According to PBEsol+SOC, HfCa2S4 in #139 has a calculated smallest valence-to-conduction band gap at the same k-point of 0.519 eV.
At the DFT (PBEsol) level, CuPdEu2P2 in #187 (lattice fixed to that of Ca2PdCuP2) shows an electronic density of states near the Fermi level (within about 0.2 eV) of 2.006 states/eV per atom, a spin polarization around the Fermi energy of 94.61 % and a max. atomic spin moment ms of 6.679 μ_B.
According to SOGGA11, Zr5Cd in Cmmm (remark: doubtful: the average over energy may be far from the value at the Fermi level itself, and can even change the other way) has an electronic density of states near the Fermi level (within about 0.2 eV) of 1.225 states/eV per atom.
At the DFT (PBEsol) level, Pt3MoMg2 in #123 shows an E_form of -0.63 eV per atom.